Simulation summary

According to r2SCAN molecular dynamics, the recoil ejection of SiF from the surface of Si0.5Ge0.5(100)-(2×1), with one H on each dimer atom, then modified (H replaced by F: 3.3 per nm²) (kick along the outward normal to the group SiF as a whole, which has 3 Si-Ge bonds to the surface and whose Si lies 1.52 Å below the highest atom, 1.22 nm² cell at 0 K, one trajectory after a recoil of 7.502 eV) has an atomic-sphere magnetic moment of the SiF group at t = 10.3 fs of 0.00 Bohr magnetons, an atomic-sphere magnetic moment of the SiF group at t = 20.8 fs of 0.00 Bohr magnetons, an atomic-sphere magnetic moment of the SiF group at t = 32.8 fs of 0.00 Bohr magnetons, an atomic-sphere magnetic moment of the SiF group at t = 47.8 fs of 0.03 Bohr magnetons, an atomic-sphere magnetic moment of the SiF group at t = 65.8 fs of 0.00 Bohr magnetons and an atomic-sphere magnetic moment of the SiF group at t = 85.3 fs of 0.00 Bohr magnetons.

According to r2SCAN molecular dynamics, the recoil ejection of SiF from the surface of (100) face of silicon, 2×1 reconstructed and covered with one hydrogen per dimer atom, after 1.7 hydrogen atoms per square nanometer are swapped for fluorine (kick along the outward normal to the group SiF as a whole, which has 3 Si-Si bonds to the surface and whose Si lies 1.51 Å below the highest atom, 1.18 nm² cell at 0 K, one trajectory after a recoil of 8.683 eV) has an atomic-sphere magnetic moment of the SiF group at t = 101.8 fs of 0.00 Bohr magnetons and an atomic-sphere magnetic moment of the SiF group at t = 128.8 fs of 0.23 Bohr magnetons.